First-principles data

Formula & Symmetry & Case & Functional & Remark & Substitution energy [eV] \\
\hline
MnMg & Pm3̄m, no. 221 & manganese-site copper, 1 in 16 & PET-OMat-S (machine-learned potential) & - & -0.5 \\
RuSrO₃ & Imma, no. 74 & oxygen-site fluorine (5-fold site), 1 in 18 & GGA-PBEsol & - & -0.6 \\
ordered Sn₀.₂Si₀.₈C & P3m1, no. 156 & silicon-site gallium (site 3 of 4), 1 in 12 & GGA-PBEsol & - & 2.0 \\
antifluorite Be₂B & - & beryllium-site aluminum, 1 in 32 & PET-OMat-S (machine-learned potential) & - & 0.0 \\
ordered Ga₀.₅Al₀.₅N & P3m1, no. 156 & gallium-site lead (site 1 of 2), 1 in 8 & GGA-PBEsol & - & 4.8 \\
cubic Laves phase Ni₂Hf & - & nickel-site platinum, 1 in 16 & GGA-PBE & - & -0.8 \\
β-AlCo & - & aluminum-site gallium, 1 in 16 & MACE-MPA-0 (machine-learned potential) & - & 0.6 \\
rock-salt PbTe & Fm-3m & Sb substituting for Te, 1 in 16 & rev-vdW-DF2 & doubtful & 1.3 \\
AlPO₄ & I4̄, no. 82 & aluminum-site gallium, 1 in 5 & PET-OMat-S (machine-learned potential) & - & 3.3 \\
ordered Cd₀.₇₅Zn₀.₂₅Se & P4̄3m, no. 215 & zinc-site indium, 1 in 4 & GGA-PBEsol & - & 0.9 \\
CaLiP & P31m, no. 157 & lithium-site indium, 1 in 9 & AM05 & doubtful: it includes the strain energy of another functional's geometry & 2.1 \\
ordered InP₀.₅Sb₀.₅ & R3m, no. 160 & indium-site cadmium (next to 1 P and 3 Sb), 1 in 14 & GGA-PBEsol & - & 0.4 \\
cinnabar HgTe & - & mercury-site lithium, 1 in 12 & GGA-PBE & - & -0.8 \\
calcite-type InBO₃ & R3̄c, no. 167 & boron-site silicon, 1 in 8 & r²SCAN & - & 2.6 \\
Ni₄MgCa & F4̄3m, no. 216 & nickel-site copper, 1 in 16 & revTPSS & doubtful: it includes the strain energy of another functional's geometry & 0.0 \\
In5AlP6 & Pm & As substituting for P (site 3 of 6), 1 in 12 & GGA-PBE & - & 0.1 \\
Nb₂LiNaO₆ & R3, no. 146 & oxygen-site nitrogen (4-fold site), 1 in 24 & r²SCAN+D3(BJ) & - & 5.3 \\
wurtzite ZnTe & - & tellurium-site bromine, 1 in 18 & SevenNet-l3i5 (machine-learned potential) & - & -0.3 \\
TiSi₄C₅ & R3m, no. 160 & silicon-site antimony (site 2 of 4), 1 in 16 & PET-OMat-S (machine-learned potential) & - & 2.8 \\
PtZrS₂Se₂ & P3m1, no. 156 & sulfur-site bromine (next to 3 Zr), 1 in 8 & r²SCAN+D3(BJ) & - & 0.3 \\
Al₄CuPt & R3̄m, no. 166 & aluminum-site germanium (4-fold site), 1 in 16 & LDA & - & 0.5 \\
Ti2C & I41/amd & N substituting for C, 1 in 8 & RPBE & doubtful: it includes the strain energy of another functional's geometry & -1.8 \\
Ti₈CN₃ & Cmmm, no. 65 & nitrogen-site sulfur (site 2 of 2), 1 in 6 & r²SCAN & doubtful: it includes the strain energy of another functional's geometry & 2.1 \\
MoTaS₂Se₂ & P6̄m2, no. 187 & sulfur-site chlorine, 1 in 8 & PET-MAD-S 1.6 (machine-learned potential) & doubtful: it includes the strain energy of another functional's geometry & -0.5 \\